First-principles data

hexagonal CePtSi (P-6m2); r²SCAN; ρ: 9.40 g/cc; cohesion energy: 5.95 eV/atom; D(E_F): 1.282 per eV per atom